Simulation summary

1. FeIrPdGa in F-43m: HSE12s density of states within about 0.2 eV of the Fermi level 0.469 states/eV per atom, spin polarisation near the Fermi level -35.24 %, largest spin moment on one atom 3.846 μB
2. Hf2NbTe6 in C2/m: BEEF-vdW density of states within about 0.2 eV of the Fermi level 0.535 states/eV per atom
3. CsBe4As3 in P4/mmm: PBEsol theoretical band gap 0.4 eV
4. Cr4Zn2CP in P-3m1: BLYP (remark: doubtful) largest spin moment on one atom 0.067 μB
5. HfV2Ta6C6 in Immm: PBEsol density of states within about 0.4 eV of the Fermi level 0.469 states/eV per atom
6. Ga4N2AsSb in Pmm2: M06-SX density of states within about 0.2 eV of the Fermi level 0.107 states/eV per atom
7. Cs4BiAsO5 in Cm: MACE-MPA-0+D3(BJ) (machine-learned potential) (remark: without LO-TO splitting) highest zone-center phonon frequency 704 cm-1
8. V2Ni2Au in P4/mbm: PBEsol volume 13 Å³/atom